{"compound": "Ba₃SiO₅", "space_group": "I4/mcm", "method": "r²SCAN", "remark": "or more", "maximum eigenvalue of the hole effective-mass tensor [m0]": 50}
{"compound": "HgZn4S5", "space_group": "R3m", "method": "r2SCAN+rVV10", "remark": "or more", "maximum eigenvalue of the hole effective-mass tensor [m0]": 50}
{"compound": "Ba3HfTa4O15", "space_group": "P4/mbm", "method": "r2SCAN+rVV10", "remark": "or more", "maximum eigenvalue of the hole effective-mass tensor [m0]": 50}
{"compound": "CaGa4O7", "space_group": "C2/c", "method": "a calculation of effective masses (r2SCAN on HSE06's structure, without spin-orbit coupling)", "remark": "or more", "maximum eigenvalue of the hole effective-mass tensor [m0]": 50}
{"compound": "magnesium titanium nitride (MgTiN₂)", "space_group": "R3̄m", "method": "r2SCAN+rVV10", "maximum eigenvalue of the hole effective-mass tensor [m0]": 2.15, "VB1–VB2 splitting at the VBM [eV]": 0.00, "minimum energy spacing between the highest and second-highest valence bands near the band edge [eV]": 0.00, "energy separation between the VBM and the opposite-spin valence band edge [eV]": 0.00}
{"compound": "thallium indium sulfide (TlIn₃S₅)", "space_group": "C2/m", "method": "r²SCAN", "maximum eigenvalue of the hole effective-mass tensor [m0]": 5.62, "VB1–VB2 splitting at the VBM [eV]": 0.33, "minimum energy spacing between the highest and second-highest valence bands near the band edge [eV]": 0.04, "energy separation between the VBM and the opposite-spin valence band edge [eV]": 0.00}
{"compound": "strontium gallium oxide (Sr₃Ga₂O₆)", "space_group": "I4/mmm", "method": "r²SCAN", "remark": "or more", "maximum eigenvalue of the hole effective-mass tensor [m0]": 50}